Computed values

Within GGA-PBEsol, zinc-blende FeN (110) (22.1 Å slab) (remark: doubtful) is found to have a WF of 5.1 eV.